First-principles data

Within rev-vdW-DF2, As2AuPd4Sn [No. 71] (remark: doubtful: it includes the strain energy of another functional's geometry) is found to have a mixing energy relative to Au5SnAs2 and Pd5SnAs2 in the Immm structure of 0.169 meV per atom.

Pd3Au2SnAs2 [Cm] was studied in mBEEF (remark: doubtful: it includes the strain energy of another functional's geometry), where its mixing energy relative to Au5SnAs2 and Pd5SnAs2 in the Immm structure equals 0.959 meV per atom.